Calculated properties

3R-MoS2 in R3m, P on Mo's site by DD-RSH-CAM (remark: this method missed its lab check on levels) → ZPL energy for electron capture by the 0 charge state 1.15 eV, structural relaxation energy after a defect of charge 0 captures an electron 0.08 eV, emission peak energy for radiative electron capture in charge state 0 1.07 eV, emission FWHM at room temperature for electron capture in charge state 0 0.15 eV
(Mg, Ti) co-doped layered hexagonal AlN with 4.17% Mg and 4.17% Ti on the cation sites, layers held flat, relaxed lattice parameters and positions (zero stress), one Al$_{44}$Mg$_{2}$Ti$_{2}$N$_{48}$ SQS, no configurational averaging by DFT (LDA) (remark: not checked against measurements) → a-axis lattice parameter 3.294 angstrom, lattice constant c 4.112 angstrom